Q: What does MS-PBEl give for Ta2Mo5 in R-3m?
A: The density of states within about 0.4 eV of the Fermi energy is 0.477 states/eV per atom.